First-principles data

Formula; Space group; System; Theory; Result
Pt2Si3; P63/mmc; Si-site Ti (4-fold site), 1 in 18; rMS-RPBEl; mean density of states in a window of roughly ±0.4 eV centred on EF 0.287 states/eV per atom
CuCo6Ti5; C2/m; -; DFT (PBEsol); mean density of states in a window of roughly ±0.4 eV centred on EF 0.920 states/eV per atom
GaIn3La3; P-1; -; r2SCAN meta-GGA; mean density of states in a window of roughly ±0.4 eV centred on EF 0.773 states/eV per atom
Mo3V2; R-3m; neutral Mo vacancy (next to 2 Mo and 6 V), 35-atom cell; optPBE-vdW; mean density of states in a window of roughly ±0.4 eV centred on EF 0.802 states/eV per atom
Ti3Ni4; R-3; Cr substituting for Ti, 1 in 12; r²SCAN+rVV10; "mean density of states in a window of roughly ±0.4 eV centred on EF 0.757 states/eV per atom; spin polarisation near the Fermi level 0.73 %; net μ_spin per cell 3.216 μB; largest atomic spin magnetic moment 3.047 μB"
ZnInN; P4/nmm; -; r2SCAN meta-GGA; mean density of states in a window of roughly ±0.4 eV centred on EF 0.316 states/eV per atom
paramontroseite VO2; Pnma; -; DFT (PBEsol); "mean density of states in a window of roughly ±0.4 eV centred on EF 0.512 states/eV per atom; spin polarisation near the Fermi level 85.93 %; largest atomic spin magnetic moment 0.840 μB"
TiHf2Se3Te3; P3m1; neutral Te vacancy (site 3 of 3), 36-atom cell; DFT-LDA; mean density of states in a window of roughly ±0.4 eV centred on EF 0.402 states/eV per atom
Mg2Ni3In; P63/mmc; -; HSE06 hybrid DFT; mean density of states in a window of roughly ±0.4 eV centred on EF 0.431 states/eV per atom
GaMnMg14; P-6m2; -; rMS-RPBEl; "mean density of states in a window of roughly ±0.4 eV centred on EF 0.414 states/eV per atom; spin polarisation near the Fermi level -21.09 %; largest atomic spin magnetic moment 4.038 μB"
PtCaP; P-6m2; Pt-site Ag, 12.5% Ag; r²SCAN+SOC; mean density of states in a window of roughly ±0.4 eV centred on EF 0.376 states/eV per atom
Ag6Al5; Cm; neutral Al vacancy (next to 4 Ag and 8 Al), 33-atom cell; DFT (PBEsol); mean density of states in a window of roughly ±0.4 eV centred on EF 0.312 states/eV per atom
Y8P3S4; C2/m; neutral S vacancy (site 3 of 3), 30-atom cell; vdW-DF-cx; mean density of states in a window of roughly ±0.4 eV centred on EF 0.424 states/eV per atom
Sn2CuSeS3; R-3m; neutral S vacancy, 28-atom cell; r²SCAN+D3(BJ)-ATM; mean density of states in a window of roughly ±0.4 eV centred on EF 0.247 states/eV per atom
ZrPdCuIn; F-43m; -; r2SCAN meta-GGA; mean density of states in a window of roughly ±0.4 eV centred on EF 0.403 states/eV per atom
LaNiSiN; P4/nmm; C substituting for N, 1 in 8; r2SCAN meta-GGA; mean density of states in a window of roughly ±0.4 eV centred on EF 0.446 states/eV per atom